First-principles data

[r2SCAN] Ba6IrPdAu2 in R3: volume = 41.1 Å^3/atom